First-principles data

- IrAl (Pm3̄m), jump of one host Al atom into a neighboring Al vacancy, jump distance 2.99 Å, fractional displacement (1, 0, 0): RPBE (remark: not checked against measurements) forward hop barrier 2.16 eV
- reaction TiCpCl* → Ti(Cp)* + Cl* on Si-terminated C49-TiSi2(021) (axes a < c < b): r2SCAN+rVV10//rev-vdW-DF2 (remark: the same calculation in rev-vdW-DF2 missed its lab check; the surface itself rearranges; the saddle has no imaginary mode on a rigid slab; the barrier may be far too high, as the path may not begin at the reactant's lowest pose) activation barrier relative to the adsorbed reactant 0.69 eV